At the r2SCAN meta-GGA level, Fe$_{2}$W$_{2}$Ni (Cmmm, orthorhombic) (remark: doubtful: the cell and its end members may not have kept one structure) shows a ΔE$_{mix}$ vs. Fmmm Fe$_{4}$Ni and Fmmm W$_{4}$Ni of 336.7 meV per atom.